First-principles data

C₈H₂₂I₆N₂Pb (#14) | r²SCAN shifted to the HSE06 gap+SOC | static refractive index n(0) 2.01 | ε∞ 4.02 | 589 nm refractive index 2.19 | long-wavelength birefringence 0.108 | double refraction for 589 nm light 0.096 | direct absorption edge (α = 1 μm⁻¹) 2.06 eV